Computed values

| formula | space group | system | functional | result |
|---|---|---|---|---|
| V₂AlC | #194 | MAX-phase structure under uniaxial tensile stress along [0001], lateral and shear stresses relaxed to zero | DFT-r2SCAN | shortest interatomic distance d(V–Al) at the highest stress for pairs that were neighbours before straining 3.18 Å; length of the longest original V–Al bond at the stress maximum 3.18 Å; shortest interatomic distance d(V–C) at the highest stress for pairs that were neighbours before straining 2.03 Å; length of the longest original V–C bond at the stress maximum 2.03 Å; minimum Al–Al distance at maximum stress among atoms that are neighbors in the unstrained crystal 2.82 Å; largest separation of initially neighboring aluminum atoms at the highest stress reached 2.82 Å |
| VAl3 | I4/mmm | D022 structure, in shear on (010) along [100], other stresses relaxed | DFT-r2SCAN | shortest interatomic distance d(V–Al) at the highest stress for pairs that were neighbours before straining 2.46 Å; length of the longest original V–Al bond at the stress maximum 3.08 Å; minimum Al–Al distance at maximum stress among atoms that are neighbors in the unstrained crystal 2.46 Å; largest separation of initially neighboring aluminum atoms at the highest stress reached 3.08 Å |